Calculated properties

Calculations on ScAlIn2O6 (space group R3) with rSCAN (remark: doubtful: it includes the strain energy of another functional's geometry) yield a ScInO3–AlInO3 mixing energy (R32 endmembers as reference) of 0.608 meV atom⁻¹.